We ran DFT (r2SCAN) on Si₃BN₅ (P3) and found that its theoretical band gap E_g is 4.5 eV.